elpasolite caesium silver antimony chloride | a calculation of effective masses (r2SCAN on HSE06+D3's structure, without spin-orbit coupling) | r²SCAN mean hole effective mass m_h*: 0.43 m₀ | DOS effective mass of electrons m_de: 0.91 m₀ | lightest principal electron mass: 0.37 m₀ | largest principal value of the conduction-band effective mass tensor: 0.37 m₀ | energy separation to the next conduction band at the CBM: 2.16 eV | hole density-of-states effective mass: 1.16 m₀
Tl2CaO2 (space group R-3m) | a calculation of effective masses (r2SCAN on HSE06's structure, without spin-orbit coupling) | r²SCAN mean hole effective mass m_h*: 0.94 m₀ | DOS effective mass of electrons m_de: 1.86 m₀ | lightest principal electron mass: 0.45 m₀ | largest principal value of the conduction-band effective mass tensor: 1.50 m₀ | energy separation to the next conduction band at the CBM: 0.48 eV | hole density-of-states effective mass: 3.93 m₀
CsCuO (space group #63) | a calculation of effective masses (r2SCAN on HSE06's structure, without spin-orbit coupling) | r²SCAN mean hole effective mass m_h*: 1.00 m₀ | DOS effective mass of electrons m_de: 2.36 m₀ | lightest principal electron mass: 0.55 m₀ | largest principal value of the conduction-band effective mass tensor: 2.40 m₀ | energy separation to the next conduction band at the CBM: 0.56 eV | hole density-of-states effective mass: 2.52 m₀
Ba2CdWO6 (space group C2/m) | a calculation of effective masses (r2SCAN on HSE06's structure, without spin-orbit coupling) | r²SCAN mean hole effective mass m_h*: 0.98 m₀ | DOS effective mass of electrons m_de: 3.16 m₀ | lightest principal electron mass: 1.85 m₀ | largest principal value of the conduction-band effective mass tensor: 2.17 m₀ | energy separation to the next conduction band at the CBM: 0.55 eV | hole density-of-states effective mass: 7.16 m₀
CuScS₂ (space group #156) | a calculation of effective masses (r2SCAN on HSE06's structure, without spin-orbit coupling) | r²SCAN mean hole effective mass m_h*: 1.02 m₀ | DOS effective mass of electrons m_de: 2.31 m₀ | lightest principal electron mass: 0.84 m₀ | largest principal value of the conduction-band effective mass tensor: 1.05 m₀ | energy separation to the next conduction band at the CBM: 1.64 eV | hole density-of-states effective mass: 1.80 m₀
Sr₂GaSbO₆ (space group #87) | a calculation of effective masses (r2SCAN on HSE06's structure, without spin-orbit coupling) | r²SCAN mean hole effective mass m_h*: 1.75 m₀ | DOS effective mass of electrons m_de: 0.30 m₀ | lightest principal electron mass: 0.28 m₀ | largest principal value of the conduction-band effective mass tensor: 0.32 m₀ | energy separation to the next conduction band at the CBM: 3.88 eV | hole density-of-states effective mass: 6.96 m₀
BaSrBiTaO₆ (space group #146) | a calculation of effective masses (r2SCAN on HSE06's structure, without spin-orbit coupling) | r²SCAN mean hole effective mass m_h*: 0.62 m₀ | DOS effective mass of electrons m_de: 2.12 m₀ | lightest principal electron mass: 0.71 m₀ | largest principal value of the conduction-band effective mass tensor: 0.80 m₀ | energy separation to the next conduction band at the CBM: 0.58 eV | hole density-of-states effective mass: 1.48 m₀
tetragonal double perovskite strontium zinc tungstate | a calculation of effective masses (r2SCAN on HSE06's structure, without spin-orbit coupling) | r²SCAN mean hole effective mass m_h*: 1.11 m₀ | DOS effective mass of electrons m_de: 3.77 m₀ | lightest principal electron mass: 1.40 m₀ | largest principal value of the conduction-band effective mass tensor: 2.57 m₀ | energy separation to the next conduction band at the CBM: 0.64 eV | hole density-of-states effective mass: 6.45 m₀
YGaS₂ (space group #166) | a calculation of effective masses (r2SCAN on HSE06's structure, without spin-orbit coupling) | r²SCAN mean hole effective mass m_h*: 0.30 m₀ | DOS effective mass of electrons m_de: 2.02 m₀ | lightest principal electron mass: 0.55 m₀ | largest principal value of the conduction-band effective mass tensor: 1.76 m₀ | energy separation to the next conduction band at the CBM: 0.56 eV | hole density-of-states effective mass: 0.30 m₀
Ba₂HgWO₆ (space group #87) | a calculation of effective masses (r2SCAN on HSE06's structure, without spin-orbit coupling) | r²SCAN mean hole effective mass m_h*: 0.86 m₀ | DOS effective mass of electrons m_de: 0.61 m₀ | lightest principal electron mass: 0.38 m₀ | largest principal value of the conduction-band effective mass tensor: 0.43 m₀ | energy separation to the next conduction band at the CBM: 1.01 eV | hole density-of-states effective mass: 5.06 m₀
GaAlN2 (space group Pmc21) | a calculation of effective masses (r2SCAN on HSE06's structure, without spin-orbit coupling) | r²SCAN mean hole effective mass m_h*: 1.59 m₀ | DOS effective mass of electrons m_de: 0.26 m₀ | lightest principal electron mass: 0.26 m₀ | largest principal value of the conduction-band effective mass tensor: 0.28 m₀ | energy separation to the next conduction band at the CBM: 2.22 eV | hole density-of-states effective mass: 2.32 m₀
Rb₂Pb₂O₃ (space group #166) | a calculation of effective masses (r2SCAN on HSE06's structure, without spin-orbit coupling) | r²SCAN mean hole effective mass m_h*: 0.38 m₀ | DOS effective mass of electrons m_de: 0.80 m₀ | lightest principal electron mass: 0.42 m₀ | largest principal value of the conduction-band effective mass tensor: 0.61 m₀ | energy separation to the next conduction band at the CBM: 0.00 eV | hole density-of-states effective mass: 0.36 m₀
GaAl₂N₃ (space group #36) | a calculation of effective masses (r2SCAN on HSE06's structure, without spin-orbit coupling) | r²SCAN mean hole effective mass m_h*: 1.15 m₀ | DOS effective mass of electrons m_de: 0.29 m₀ | lightest principal electron mass: 0.29 m₀ | largest principal value of the conduction-band effective mass tensor: 0.30 m₀ | energy separation to the next conduction band at the CBM: 1.69 eV | hole density-of-states effective mass: 1.65 m₀
tetragonal perovskite lead(II) titanate | a calculation of effective masses (r2SCAN on HSE06's structure, without spin-orbit coupling) | r²SCAN mean hole effective mass m_h*: 0.61 m₀ | DOS effective mass of electrons m_de: 3.34 m₀ | lightest principal electron mass: 0.75 m₀ | energy separation to the next conduction band at the CBM: 0.88 eV | hole density-of-states effective mass: 1.01 m₀ | minimum eigenvalue of the hole effective-mass tensor: 0.51 m₀
LaInS₂ (space group #166) | DFT (r2SCAN) | r²SCAN mean hole effective mass m_h*: 0.41 m₀ | DOS effective mass of electrons m_de: 3.93 m₀ | lightest principal electron mass: 1.43 m₀ | largest principal value of the conduction-band effective mass tensor: 2.26 m₀ | energy separation to the next conduction band at the CBM: 0.27 eV | hole density-of-states effective mass: 0.42 m₀
cubic spinel Zn2GeO4 (space group Fd-3m) | a calculation of effective masses (r2SCAN on HSE06's structure, without spin-orbit coupling) | r²SCAN mean hole effective mass m_h*: 2.29 m₀ | DOS effective mass of electrons m_de: 0.26 m₀ | lightest principal electron mass: 0.26 m₀ | largest principal value of the conduction-band effective mass tensor: 0.26 m₀ | energy separation to the next conduction band at the CBM: 1.95 eV | hole density-of-states effective mass: 5.07 m₀
YInS₂ (space group #166) | DFT (r2SCAN) | r²SCAN mean hole effective mass m_h*: 0.32 m₀ | DOS effective mass of electrons m_de: 2.36 m₀ | lightest principal electron mass: 0.75 m₀ | largest principal value of the conduction-band effective mass tensor: 1.21 m₀ | energy separation to the next conduction band at the CBM: 0.14 eV | hole density-of-states effective mass: 0.37 m₀
strontium zincate (space group #122) | a calculation of effective masses (r2SCAN on HSE06's structure, without spin-orbit coupling) | r²SCAN mean hole effective mass m_h*: 1.99 m₀ | DOS effective mass of electrons m_de: 0.36 m₀ | lightest principal electron mass: 0.34 m₀ | largest principal value of the conduction-band effective mass tensor: 0.39 m₀ | energy separation to the next conduction band at the CBM: 2.69 eV | hole density-of-states effective mass: 2.26 m₀
SrTeO3 (space group R3m) | a calculation of effective masses (r2SCAN on HSE06's structure, without spin-orbit coupling) | r²SCAN mean hole effective mass m_h*: 0.31 m₀ | DOS effective mass of electrons m_de: 0.83 m₀ | lightest principal electron mass: 0.48 m₀ | largest principal value of the conduction-band effective mass tensor: 0.49 m₀ | energy separation to the next conduction band at the CBM: 0.00 eV | hole density-of-states effective mass: 0.30 m₀
AlSn₂TaO₆ (space group #163) | a calculation of effective masses (r2SCAN on HSE06's structure, without spin-orbit coupling) | r²SCAN mean hole effective mass m_h*: 0.65 m₀ | DOS effective mass of electrons m_de: 2.82 m₀ | lightest principal electron mass: 1.17 m₀ | largest principal value of the conduction-band effective mass tensor: 1.18 m₀ | energy separation to the next conduction band at the CBM: 0.24 eV | hole density-of-states effective mass: 0.67 m₀
NaAgCl₂ (space group #123) | a calculation of effective masses (r2SCAN on HSE06+D3's structure, without spin-orbit coupling) | r²SCAN mean hole effective mass m_h*: 0.80 m₀ | DOS effective mass of electrons m_de: 0.32 m₀ | lightest principal electron mass: 0.32 m₀ | largest principal value of the conduction-band effective mass tensor: 0.34 m₀ | energy separation to the next conduction band at the CBM: 3.50 eV | hole density-of-states effective mass: 2.75 m₀
3R-copper scandium oxide | a calculation of effective masses (r2SCAN on HSE06's structure, without spin-orbit coupling) | r²SCAN mean hole effective mass m_h*: 2.27 m₀ | DOS effective mass of electrons m_de: 1.96 m₀ | lightest principal electron mass: 0.72 m₀ | largest principal value of the conduction-band effective mass tensor: 0.84 m₀ | energy separation to the next conduction band at the CBM: 1.50 eV | hole density-of-states effective mass: 13.38 m₀
Ba₂TaSbO₆ (space group #146) | a calculation of effective masses (r2SCAN on HSE06's structure, without spin-orbit coupling) | r²SCAN mean hole effective mass m_h*: 0.91 m₀ | DOS effective mass of electrons m_de: 1.25 m₀ | lightest principal electron mass: 0.98 m₀ | largest principal value of the conduction-band effective mass tensor: 1.55 m₀ | energy separation to the next conduction band at the CBM: 0.33 eV | hole density-of-states effective mass: 0.91 m₀